When the 1:1:1 As/CN/P-terminated Ge(111) surface (ε = +0.5%) is calculated with HSE06, the depth of the valence band maximum below the vacuum level is 7.00 eV and the electron affinity is 6.39 eV. When (2/3 NC + 1/3 P)/3C-SiC(111) (C face, ε = +3%) is calculated with VASP (HSE06), the depth of the valence band maximum below the vacuum level is 10.3 eV and the electron affinity is 8.20 eV. When a 2:1 mixed CN/CF3 monolayer on −2% strained Si(111) is calculated with VASP (HSE06), the depth of the valence band maximum below the vacuum level is 8.61 eV and the electron affinity is 7.66 eV. When ⅔ Cl + ⅓ CN on Si(111) is calculated with VASP (HSE06), the depth of the valence band maximum below the vacuum level is 7.32 eV and the electron affinity is 6.15 eV. We ran HSE06 on silicon (111) functionalized with a 2:1 mixed monolayer of CH3 and bromine and found that its depth of the valence band maximum below the vacuum level is 4.98 eV and its electron affinity is 3.85 eV. We ran our DFT code (r2SCAN) on the silicon face of cubic (3C) SiC(111) strained by +1% with hydrogen on two thirds of the sites and OCH3 on the rest and found that its depth of the valence band maximum below the vacuum level is 5.13 eV and its electron affinity is 3.49 eV. When ⅓ As + ⅓ H + ⅓ P on Si(111) at −0.8% strain is calculated with HSE06, the depth of the valence band maximum below the vacuum level is 5.43 eV and the electron affinity is 4.38 eV. When ⅔ H + ⅓ OH on diamond (111) at −1% strain is calculated with our DFT code (r2SCAN), the depth of the valence band maximum below the vacuum level is 3.86 eV. When the 1:1:1 As/OH/Sb-terminated Si(111) surface (ε = +1.4%) is calculated with HSE06, the depth of the valence band maximum below the vacuum level is 5.14 eV and the electron affinity is 4.11 eV. When a 2:1 mixed NH2/CN monolayer on +1% strained Ge(111) is calculated with VASP (HSE06), the depth of the valence band maximum below the vacuum level is 5.47 eV. We ran HSE06 on ⅔ CN + ⅓ P on the C face of 3C-SiC(111) at −3% strain and found that its depth of the valence band maximum below the vacuum level is 10.7 eV and its electron affinity is 8.75 eV. When the carbon face of cubic (3C) SiC(111) strained by −1% with hydrogen on two thirds of the sites and CH3 on the rest is calculated with our DFT code (r2SCAN), the depth of the valence band maximum below the vacuum level is 4.37 eV. When diamond (111) terminated with 2/3 H and 1/3 CH3 under −1% strain is calculated with our DFT code (r2SCAN), the depth of the valence band maximum below the vacuum level is 2.93 eV. When ⅔ H + ⅓ SH on Si(111) at −1.5% strain is calculated with our DFT code (r2SCAN), the depth of the valence band maximum below the vacuum level is 4.87 eV and the electron affinity is 4.25 eV. We ran VASP (HSE06) on the (111) silicon face of cubic SiC strained by −3% and functionalized with one-third of a monolayer each of arsenic, hydrogen and NH2 groups and found that its depth of the valence band maximum below the vacuum level is 5.09 eV.